Computed values

With r²SCAN+rVV10, we obtain for a surface Si atom (bonded to 3 Si, and to F of the adsorbate; 0.3 Å below the adsorbate-free surface's top heavy atom) beside reacted BF3 (split into BF2 (on Si) and F (on Si)) on clean Si(100)-p(2×2) surface with asymmetric dimers (adsorbed at a surface density of 0.85 × 10¹⁴ per cm²) (remark: other products may be lower) a minimum Si–Si bond length of 2.36 angstrom, a largest bonded Si–Si distance of 2.40 angstrom and a Si(surface)-F(adsorbate) bond distance of 1.61 angstrom.